| crystal | symmetry | case | theory | remark | result |
|---|---|---|---|---|---|
| Sc2Zr3N4 | P-3m1 | interstitial F | r2SCAN meta-GGA | with one N atom pushed out of its site | relaxation volume of one F interstitial 0.6 Å³ |
| InFe₇N₂ | Fm3̄m, #225 | fluorine at an interstitial site (Fᵢ) | r2SCAN meta-GGA | - | relaxation volume of one F interstitial 10.7 Å³; ΔM_tot of the cell on adding one F atom 1.98 Bohr magnetons |
| YGdO₂ | P6₃/mmc, #194 | fluorine at an interstitial site (Fᵢ) | r2SCAN meta-GGA | with one O atom pushed out of its site | relaxation volume of one F interstitial 8.6 Å³ |
| Mn₃C₂ | R3̄c, #167 | fluorine at an interstitial site (Fᵢ) | r2SCAN meta-GGA | - | relaxation volume of one F interstitial 9.1 Å³; ΔM_tot of the cell on adding one F atom 1.56 Bohr magnetons |
| MnCo10B3 | Fm-3m | interstitial F | r2SCAN meta-GGA | - | relaxation volume of one F interstitial 6.3 Å³; ΔM_tot of the cell on adding one F atom 0.27 Bohr magnetons |
| ScSi3 | Cmcm | interstitial F | r2SCAN meta-GGA | - | relaxation volume of one F interstitial 15.3 Å³; ΔM_tot of the cell on adding one F atom 0.00 Bohr magnetons |
| Al₃O₃N | R3̄m, #166 | fluorine at an interstitial site (Fᵢ) | r2SCAN meta-GGA | - | relaxation volume of one F interstitial 7.6 Å³; ΔM_tot of the cell on adding one F atom 0.00 Bohr magnetons |
| rock-salt InAs | Fm3̄m, #225 | fluorine at an interstitial site (Fᵢ) | r2SCAN meta-GGA | - | relaxation volume of one F interstitial 30.1 Å³; ΔM_tot of the cell on adding one F atom 0.00 Bohr magnetons |
| CdNa₂Ge₂Se₆ | Cc, #9 | fluorine at an interstitial site (Fᵢ) | r2SCAN+rVV10 | - | relaxation volume of one F interstitial 17.5 Å³; ΔM_tot of the cell on adding one F atom 1 Bohr magnetons |
| AgCu₃ | P4/nmm, #129 | fluorine at an interstitial site (Fᵢ) | r2SCAN meta-GGA | - | relaxation volume of one F interstitial 24.1 Å³; ΔM_tot of the cell on adding one F atom 0.00 Bohr magnetons |
| Y₂Ba₂O₅ | C2/m, #12 | fluorine at an interstitial site (Fᵢ) | r2SCAN meta-GGA | - | relaxation volume of one F interstitial 4.0 Å³; ΔM_tot of the cell on adding one F atom 0.02 Bohr magnetons |
| ordered ZnTe₀.₇₅Se₀.₂₅ | P4̄3m, #215 | fluorine at an interstitial site (Fᵢ) | r2SCAN+rVV10 | - | relaxation volume of one F interstitial 1.3 Å³; ΔM_tot of the cell on adding one F atom 0.00 Bohr magnetons |